DFT results

formula, case, method, remark, (+3/+2) charge transition level above the VBM of Al0.25Ga0.75N [eV], (+2/+1) charge transition level above the VBM of Al0.25Ga0.75N [eV]
an N vacancy near the interface of Si3N4 on the polar faces of Al0.25Ga0.75N, "1.4 Å into the Al0.25Ga0.75N from interface 1, the metal face, (0001), of Al0.25Ga0.75N against Si3N4", HSE06, one site in one model; a metastable level; this method missed its lab check, 0.74, 0.55